Computed values

crystal  case  method  remark  Ga 2p3/2 CLS relative to the substrate component [eV]
bare GaN (10-10) substrate  surface Ga atom (bonded to 3 N, and to Cl of the adsorbate; 0.1 Å below the adsorbate-free surface's top heavy atom; one of 2 alike) beside intact adsorbed TiCl4, coverage = 1.01/nm2  HSE06 ΔSCF on r2SCAN+rVV10 geometries  its lab check passed, but had no case like this; partly dissociated, with a bond stretched by over 18%  1.05
clean β-Ga2O3(010) surface  surface Ga atom (bonded to 3 O, and to N of the adsorbate; level with the adsorbate-free surface's top heavy atom; Ga-O 1.82 to 1.95 Å, Ga-adsorbate N 2.01 Å) beside reacted SiMe2(NMe2)2 (split into C4H12NSi (on Ga and O) and C2H6N (on Ga)), coverage = 0.73/nm2  PBEsol ΔSCF on r2SCAN+rVV10 geometries  its lab check passed, but had no case like this; the surface is metastable, as it has a lower form; other products may be lower  0.67